Computed values

CoAg2Al2(100) surface (I4mm), t_film = 11.8 Å by DFT-r2SCAN -> WF 4.20 eV
lead aluminate (PbAl2O4) (Ama2) by SevenNet-l3i5 (machine-learned potential) -> formation energy -2.50 eV per atom
Nb6NiCu (I4/mmm), (100) surface, 4.6 Å film by DFT-HSE06 (remark: doubtful: it includes the strain energy of another functional's geometry) -> surface energy σ 2.17 J/m²
Ti4SiCN (Cmc2_1) by DFT (LDA) -> formation energy -1.25 eV per atom